According to hybrid DFT (HSE06), a lithium–scandium defect pair (Li_Al–Sc_Al) in AlN (charge 0, spin 1, about Cs symmetry, nucleus: Al with 4 N at 1.87 to 1.91 Å, 1.91 Å from the atom with the most spin, mean of 2 alike) has an aluminum-27 nuclear quadrupole coupling eQV_zz/h of 5.88 MHz, a quadrupolar asymmetry parameter ηQ of 0.15, an atomic spin population (Voronoi partitioning) of 0.002 electrons, a local s-channel spin population (PAW-sphere projection) of -0.003 electrons, an atomic p spin population ρp (PAW sphere) of -0.003 electrons and a d contribution to the site's PAW-sphere spin magnetisation of 0.005 electrons.
According to DD-PBE0 on HSE06 geometries, a chlorine–lanthanum defect pair (Cl_O–La_Al) in alpha-Al2O3 [R-3c, no. 167] (charge 0, spin 1/2, about C1 symmetry, nucleus: Al with 6 O at 1.80 to 2.03 Å, 4.9 Å from the atom with the most spin) (remark: this charge is never the stable one) has an aluminum-27 nuclear quadrupole coupling eQV_zz/h of -6.26 MHz and an atomic spin population (Voronoi partitioning) of 0.008 electrons.